Compound, Space group, Theory, Volume [Å³ per atom]
CoSn4, Ccce, r2SCAN, 22.2